Computed values

LaCeAu2Sb2Bi2 in Pmm2, 1 + 1 superlattice
functional: MACE-MPA-0 (machine-learned potential)
Voigt–Reuss–Hill shear modulus: 27.21 GPa
Young's modulus E in the Hill approximation: 70.97 GPa
highest Γ-point phonon frequency of the simulation cell: 122.8 cm⁻¹
Hill-averaged Poisson ratio: 0.304
longitudinal sound velocity vl (polycrystalline): 3.066 km/s
isotropic aggregate VS: 1.626 km/s

Sc2RuCu in Fm-3m
functional: r2SCAN+SOC
remark: doubtful: it includes the strain energy of another functional's geometry
formation energy per atom: -0.49 eV/atom

Al2SnBi2 in I4/mmm
functional: HSE06
average DOS within approximately ±0.4 eV of the Fermi level: 0.464 states/eV per atom

NbSeTe, sheet, two layers, parallel, Se over a hollow
functional: rev-vdW-DF2
theoretical band-gap energy: 0.00 eV

Cu3FeSe2S2 in Cmm2, 1 + 1 superlattice
functional: SevenNet-l3i5 (machine-learned potential)
Debye temperature from elastic wave velocities: 184.2 K

IrPtAl2 in Fm-3m, 1 + 1 superlattice
functional: HSE06
formation energy per atom: -1.04 eV/atom

TaNbCr3Co in P2/m, 1 + 1 superlattice
functional: AM05
net spin moment: 0.06 μB per atom

TaRh2Ni in Amm2
functional: HSE06
atomic volume: 13.6 Å³ per atom

Nb2V2PdIn in Cmmm, 1 + 1 superlattice
functional: PBEsol
formation energy per atom: -0.11 eV/atom

Sc3BiSe2 in Immm
functional: PBEsol
average DOS within approximately ±0.4 eV of the Fermi level: 0.558 states/eV per atom

In2Ga2P2AsSb in C2, 3 + 3 superlattice
functional: HSE06
formation energy per atom: -0.33 eV/atom

ScRh2NiC in P4/mmm
functional: AM05
remark: doubtful: it includes the strain energy of another functional's geometry
formation energy per atom: -0.42 eV/atom